{"formula": "anorpiment (arsenic trisulfide)", "case": "lead-for-arsenic substitution (site 1 of 4), sublattice concentration 1/16", "xc": "rVV10", "unit-cell parameter a [Å]": 5.924, "unit-cell edge length b [Å]": 8.787, "lattice parameter c [Å]": 10.27, "average distance from the dopant site to its 3 nearest neighbors [Å]": 2.746, "change in average atomic volume [%]": 0.679}
{"formula": "BSi2P", "sg": "I-42d", "xc": "r2SCAN", "unit-cell parameter a [Å]": 4.967, "lattice parameter c [Å]": 9.860}
{"formula": "InAl3B2As6", "sg": "P1", "case": "silicon-for-boron substitution (site 1 of 2), sublattice concentration 1/4", "xc": "r2SCAN", "unit-cell parameter a [Å]": 3.939, "unit-cell edge length b [Å]": 6.804, "lattice parameter c [Å]": 10.38, "average distance from the dopant site to its 4 nearest neighbors [Å]": 2.522, "change in average atomic volume [%]": 3.373}
{"formula": "stannite Cu2HgSnSe4", "sg": "I-42m", "xc": "r2SCAN", "unit-cell parameter a [Å]": 5.872, "lattice parameter c [Å]": 11.47, "measured": "a = 5.825 Å (tetragonal)"}
{"formula": "AlB2-type YB2", "sg": "P6/mmm", "case": "Sb substituting for Y, 1 in 18", "xc": "PBEsol", "unit-cell parameter a [Å]": 3.251, "lattice parameter c [Å]": 3.856, "average distance from the dopant site to its 12 nearest neighbors [Å]": 2.777, "change in average atomic volume [%]": -0.540}
{"formula": "Pd2Cu3", "sg": "C2/m", "xc": "r2SCAN", "unit-cell parameter a [Å]": 8.234, "unit-cell edge length b [Å]": 3.748, "lattice parameter c [Å]": 5.833}
{"formula": "RhCo3", "sg": "P63/mmc", "case": "iron-for-cobalt substitution, sublattice concentration 1/18", "xc": "PBEsol", "unit-cell parameter a [Å]": 5.076, "lattice parameter c [Å]": 4.065, "average distance from the dopant site to its 12 nearest neighbors [Å]": 2.525, "change in average atomic volume [%]": 0.187}
{"formula": "InGa5Al2N8", "sg": "P-42m", "case": "silicon-for-gallium substitution (site 1 of 2), sublattice concentration 1/10", "xc": "r2SCAN", "unit-cell parameter a [Å]": 4.527, "lattice parameter c [Å]": 9.013, "average distance from the dopant site to its 4 nearest neighbors [Å]": 1.789, "change in average atomic volume [%]": -0.422}
{"formula": "RbNa2AuO2", "sg": "Pnnm", "case": "calcium-for-sodium substitution, sublattice concentration 1/16", "xc": "r2SCAN", "unit-cell parameter a [Å]": 5.623, "unit-cell edge length b [Å]": 10.02, "lattice parameter c [Å]": 4.040, "average distance from the dopant site to its 3 nearest neighbors [Å]": 2.227, "change in average atomic volume [%]": 0.986}
{"formula": "full-Heusler MnCo2Al", "case": "copper-for-cobalt substitution, Cu doping level: 25%", "xc": "PBEsol", "unit-cell parameter a [Å]": 5.686, "average distance from the dopant site to its 8 nearest neighbors [Å]": 2.480, "change in average atomic volume [%]": 3.286}
{"formula": "Ni4GeSi", "sg": "P4mm", "xc": "r2SCAN", "unit-cell parameter a [Å]": 3.445, "lattice parameter c [Å]": 5.902}
{"formula": "MgZn4Te5", "sg": "I-4m2", "xc": "r2SCAN", "unit-cell parameter a [Å]": 4.362, "lattice parameter c [Å]": 31.08}
{"formula": "stannite Cu2ZnGeSe4", "sg": "I-42m", "case": "Al substituting for Ge, 1 in 4", "xc": "r2SCAN", "unit-cell parameter a [Å]": 5.566, "lattice parameter c [Å]": 11.21, "average distance from the dopant site to its 4 nearest neighbors [Å]": 2.399, "change in average atomic volume [%]": -0.256}
{"formula": "Cd3Zn6Se3AsTe5", "sg": "Cm", "case": "pair in the middle configuration", "xc": "r2SCAN", "unit-cell parameter a [Å]": 14.38, "unit-cell edge length b [Å]": 12.39, "lattice parameter c [Å]": 12.42, "minimum distance between the two arsenic atoms [Å]": 6.209}
{"formula": "Nb5CrCN5", "sg": "Pm", "xc": "r2SCAN", "remark": "not the ground state", "unit-cell parameter a [Å]": 4.377, "unit-cell edge length b [Å]": 4.377, "lattice parameter c [Å]": 7.008}
{"formula": "Sc3GaN", "sg": "Pm-3m", "xc": "r2SCAN", "unit-cell parameter a [Å]": 4.369}
{"formula": "Sn6GeSi5", "sg": "Pm", "case": "aluminum-for-silicon substitution (site 3 of 5), sublattice concentration 1/10", "xc": "r2SCAN", "unit-cell parameter a [Å]": 7.412, "unit-cell edge length b [Å]": 4.250, "lattice parameter c [Å]": 10.51, "average distance from the dopant site to its 4 nearest neighbors [Å]": 2.546, "change in average atomic volume [%]": 0.755}
{"formula": "Y2IrNiAl", "sg": "Imm2", "case": "palladium-for-iridium substitution, Pd doping level: 16.7%", "xc": "r2SCAN", "unit-cell parameter a [Å]": 4.148, "unit-cell edge length b [Å]": 8.498, "lattice parameter c [Å]": 5.538, "average distance from the dopant site to its 10 nearest neighbors [Å]": 2.871, "change in average atomic volume [%]": 0.378}
{"formula": "strontium orthovanadate", "sg": "R-3m", "case": "tin-for-vanadium substitution, Sn doping level: 25%", "xc": "r2SCAN", "unit-cell parameter a [Å]": 5.644, "lattice parameter c [Å]": 20.43, "average distance from the dopant site to its 4 nearest neighbors [Å]": 1.929, "change in average atomic volume [%]": 2.825}
{"formula": "Mo3S3I", "sg": "R-3", "xc": "r2SCAN", "unit-cell parameter a [Å]": 9.747, "lattice parameter c [Å]": 10.53, "measured": "a = 9.64, c = 10.44 Å"}
{"formula": "chrome carbide", "sg": "R-3c", "case": "tungsten-for-chromium substitution, sublattice concentration 1/24", "xc": "r2SCAN", "unit-cell parameter a [Å]": 4.886, "lattice parameter c [Å]": 13.66, "average distance from the dopant site to its 4 nearest neighbors [Å]": 2.089, "change in average atomic volume [%]": 1.222}
{"formula": "MgYAu2", "sg": "P4/mmm", "xc": "r2SCAN", "unit-cell parameter a [Å]": 3.431, "lattice parameter c [Å]": 6.900}
{"formula": "La2Ni2Au", "sg": "Cmmm", "xc": "r2SCAN", "unit-cell parameter a [Å]": 3.970, "unit-cell edge length b [Å]": 13.93, "lattice parameter c [Å]": 3.875}
{"formula": "BeZn3Te4", "sg": "P-43m", "case": "gallium-for-zinc substitution, sublattice concentration 1/12", "xc": "r2SCAN", "unit-cell parameter a [Å]": 6.026, "average distance from the dopant site to its 4 nearest neighbors [Å]": 2.769, "change in average atomic volume [%]": 1.284}